Computed values

According to PBEsol, Ti3Si (Pm-3n) has a volume of 15.1 Å³ per atom. According to MACE-MPA-0 (machine-learned potential), NbFe2In (Fm-3m) ((110)-plane biaxial strain: +2%) has a volume of 15.3 Å³ per atom. At the AM05 level, ZrAu2CuZn2 (C2/m) shows a volume of 15.9 Å³ per atom. According to r2SCAN+SOC, LaSc3 (P-6m2) has a volume of 27.7 Å³ per atom. According to r²SCAN, ordered Sn0.125Ge0.875 (R3) has a volume of 22.4 Å³ per atom. According to r2SCAN+D4, IBrCl2 (P-1) (at 4 GPa) has a volume of 26.4 Å³ per atom. At the LDA level, SrCuPb (P63/mmc) shows a volume of 25.5 Å³ per atom. According to HSE06, Pd3Zn (Pm-3m) (-1.5% biaxial strain in the (001) plane) has a volume of 14.7 Å³ per atom.